## low-density a-InGaZnO₄ (ρ = 5.53 g/cm³), O atom (neighbours Ga at 1.91 Å (which has 5 O), Zn at 1.97 Å (4 O), Zn at 2.13 Å (4 O), In at 2.15 Å (5 O)), quenched structure 5, no defects, broadening of 1 eV, energy axis shifted so the ZnO peak matches experiment
r²SCAN with a full core hole results
remark: such values missed their lab check; a learned potential made the glass
O K-edge absorption threshold (taken at a cross-section of 0.25 Mb): 532.31 eV
intensity-weighted mean energy of the O K-edge absorption (528–548 eV): 538.43 eV
X-ray energy at which the O K-edge absorption has its only peak: 535.1 eV